an N vacancy with added 2 H near the interface of Si3N4 on Si(001), 2.1 Å into the amorphous Si3N4 from interface 1 | TASK (remark: one site in one model; one charge is only metastable; the passivant doesn't stay bonded at the defect; the defect moves or rebonds away from this site; the same calculation in HSE06 missed its lab check) | Et − Ev (+3/+2), Si 1.38 eV